Simulation summary

monoclinic HfO<sub>2</sub> [P2<sub>1</sub>/c], defect pair of a niobium substitutional on hafnium and a hydrogen interstitial (Nb<sub>Hf</sub>–H<sub>i</sub>), total spin moment of 1 μB in the -1 charge state and 2 μB in the -2 charge state, with a metastable structure in the -1 charge state; DD-r²SCAN (remark: the pair isn't bound at some charges; such values missed their lab check); relaxation energy in charge state -1, from the equilibrium geometry of charge state -2 1.02 eV; dimensionless Huang–Rhys coupling constant S for the defect relaxing in charge state -1 from its charge -2 geometry 18; energy of the effective phonon mode at charge -1, 1D configuration coordinate for the -1/-2 transition 50 meV; relaxation energy in charge state -2, from the equilibrium geometry of charge state -1 1.02 eV; dimensionless Huang–Rhys coupling constant S for the defect relaxing in charge state -2 from its charge -1 geometry 19; energy of the effective phonon mode at charge -2, 1D configuration coordinate for the -1/-2 transition 48 meV
4H-SiC [P6<sub>3</sub>mc], defect pair of a vanadium substitutional on silicon and a carbon vacancy, at h-C and h-Si lattice sites, total magnetization 2 μB for q = +1 and 1 μB for q = 0; HISS (remark: the spin is unsure; such values missed their lab check); relaxation energy in charge state +1, from the equilibrium geometry of charge state 0 0.57 eV; dimensionless Huang–Rhys coupling constant S for the defect relaxing in charge state +1 from its charge 0 geometry 13; energy of the effective phonon mode at charge +1, 1D configuration coordinate for the +1/0 transition 40 meV; relaxation energy in charge state 0, from the equilibrium geometry of charge state +1 0.56 eV; dimensionless Huang–Rhys coupling constant S for the defect relaxing in charge state 0 from its charge +1 geometry 12; energy of the effective phonon mode at charge 0, 1D configuration coordinate for the +1/0 transition 41 meV